Computed values

Formula, Symmetry, System, Method, Remark, Result
OH-covered SiO2 (101) surface (α-cristobalite model) with 4.9 (Si-O)3Si-OH groups per nm², -, "etch step (*NH)3SiF + HF(g) → (*NH)2SiF2 + *NH2 (HF breaking the Si-N back bond; NH in place of three of the site's O neighbours), 1.63 nm² supercell", ωB97M-V//r2SCAN+rVV10 with a CCSD(T) cluster correction, not checked against measurements, "E_ads before reaction (negative = bound) -0.61 eV; energy of reaction, separated reactants to product -0.48 eV"
"ideal flat PtSi(010) surface in the MnP-type phase, free of adsorbates", -, surface cell area 134 Å², PBEsol + spin-orbit coupling + Boltzmann transport, the same calculation in r2SCAN missed its lab check on pure metals, "surface diffuseness 1 − p (0 = fully specular) 0.315; thickness-normalized surface resistivity contribution, Δρ·t per surface, thick film, current-direction average 8.74 μΩ cm nm; resistivity size-effect coefficient per surface, Δρ × t, thick-film limit, transport along [100] 10.89 μΩ cm nm; resistivity size-effect coefficient per surface, Δρ × t, thick-film limit, transport along [001] 6.41 μΩ cm nm; surface diffuseness 1 − p of the unrelaxed structure (0 = fully specular) 0.322; fully diffuse value of one surface's contribution to (ρ − ρ0)d in a thick film 27.76 μΩ cm nm"
2H-MoS2 (P63/mmc) with 12.5% of the Mo atoms replaced by V (2.3×10²¹ cm⁻³), -, "bulk layered host at its undoped r2SCAN+rVV10 lattice constants, regularly spaced neutral dopants, without spin-orbit effects", TASK on r2SCAN+rVV10 geometries, not checked against measurements, "energy shift of the top of the valence band on doping, with the cores of the host atoms lined up 0.272 eV; Bloch character retained by the valence band edge 90 %; vanadium character of the valence band edge 22 %; energy shift of the bottom of the conduction band on doping, with the cores of the host atoms lined up 0.101 eV; unfolded spectral weight of the conduction band minimum 94 %; vanadium character of the conduction band edge 12 %"
bare TiN(100) surface, -, "tetrakis(dimethylamido)molybdenum adsorbed on a full inhibitor layer of acetylacetone (enol) (bound by Hacac → C5H7O2* + ½ H2; 3.4 per nm²), cell footprint 1.78 nm², gas pressure set to 10 Pa", transition-state theory on optB88-vdW//r2SCAN+rVV10, not checked against measurements; its electronic state is in doubt; with estimated vibrations, "log10(equilibrium coverage) of the molecularly adsorbed species at 250 °C, as a fraction of sites and with reactions neglected -8.4"
InGaZnO4 in the amorphous phase, -, "O atom (bonded to 1 Ga and 2 Zn; 2.96 Å from the defect) at an O vacancy holding one H (charge -1; as H on metal; the missing O was bonded to 3 In and 1 Zn; nearest metals Zn at 1.6 Å, In at 1.9 Å, In at 2.4 Å, In at 2.4 Å and Ga at 3.5 Å)", LAK on r2SCAN geometries, "such values missed their lab check; a learned potential made the glass; metals trap two of the electrons, and in HSE06 such forms are almost never as stable as charge +1", C_Q(¹⁷O) 4.95 MHz
clean CoSi2(111) surface with Si–Co–Si trilayer termination, -, "O atom (bonded to 2 Si of the surface; one of 2 alike) of reacted O2 (split into 2 × O (on Si)), 0.91 nm⁻² coverage", r2SCAN on r2SCAN+rVV10 geometries, other products may be lower, ground-state Bader charge of O -1.62 e; Bader charge of O with the core hole (hole charge included) -1.00 e; gain in QTAIM electron population of the adsorbate due to the core hole (exaggerates the charge transfer) 0.40
L12 Al3Sc(111) / 7 atomic planes of N-terminated rock-salt TiN(111) / L12 Al3Sc(111) junction, -, "lowest layer first, 2D unit cells matched 1:4:1, largest strain 2.3%, close-packed atomic rows parallel, two aligned leads", DFT (r2SCAN), this method missed its lab check; an idealized interface, "work of adhesion, TiN and upper Al3Sc 4.51 J m-2"
Ca2MgPd2, Immm, "(101) top surface, current in that plane and perpendicular to [11-1], single crystal with fully diffuse surfaces", r2SCAN + a Boltzmann size-effect model, not checked against measurements; its bulk resistivity comes from a calculation that missed its lab check, thin-film resistivity at 295 K and 5 nm thickness 20.3 uOhm cm; thin-film resistivity at 295 K and 10 nm thickness 14.3 uOhm cm; thin-film resistivity at 295 K and 20 nm thickness 10.9 uOhm cm
non-crystalline In-Zn oxide of metal composition In:Zn = 1:3, -, "O atom (bonded to 1 In and 3 Zn; 3.33 Å from the defect) at interstitial H (charge -1; as a hydroxyl; nearest metals Zn at 2.2 Å, Zn at 2.4 Å, Zn at 2.4 Å, Zn at 2.4 Å and Zn at 2.4 Å)", HSE06 on r2SCAN geometries, "such values missed their lab check; a learned potential made the glass; it may ionize in a larger cell; metals trap two of the electrons, and in HSE06 such forms are almost never as stable as charge +1", C_Q(¹⁷O) 1.55 MHz
"freestanding ZrO2 membrane with (111) faces and 3 cation layers, derived from the monoclinic P21/c polymorph", -, bare surfaces, r2SCAN+rVV10, the same calculation in HSE06 missed its lab check; the k-mesh can miss a band edge, mean bulk-based ionization potential (IP) of the top and bottom surfaces 7.22 eV
gas-phase BCl2(PH3) fragmentation yielding BCl2 and PH3, -, -, CCSD(T)//ωB97X-D3(BJ), not checked against measurements, bond cleavage energy at 0 K 0.80 eV
titanium atom replacing nickel at the Σ3 [1-10](112) symmetric tilt grain boundary in NiAl of CsCl type, -, one solute per 0.80 nm² of boundary area, DFT (PBEsol), not checked against measurements, "solute-induced change in the work of separation per solute atom in the Rice-Wang model, lowest-energy site on either fracture surface (negative = embrittling) -0.46 eV"